Calculated properties

Within LDA, perovskite SrZrO3 with 1 La for Sr and 1 K for Sr in 8 formula units (lowest arrangement found, stress-free, space group Pm, pseudocubic axes a ≤ b ≤ c) (remark: not checked against measurements; the cell is polar, so this may be a frozen ferroelectric's response; includes local shifts around the defects) is found to have an ionic polarization from formal charges of 5.1 μC/cm².
Within PBEsol, a random distribution of Br on the Al sublattice of Al (space group Fm-3m) (c = 2.9/100 per lattice site) (remark: many defects may have changed form on relaxing) is found to have a root-mean-square displacement of the atoms from their lattice sites of 0.18 Å and a largest principal strain against the perfect crystal at equal volume (in any cell, uncertain by up to 2 points) of 2.0 %.